Compound  Space group  Method  Mixing enthalpy with respect to Fm-3m Li₂Se and Fm-3m Na₂Se [meV/atom]
NaLi7Se4  P-43m  r2SCAN  23.91